Simulation summary

crystal; symmetry; functional; remark; E_f [eV/atom]
LuAgV4O12; P-1; r2SCAN; doubtful: it includes the strain energy of another functional's geometry; -2.5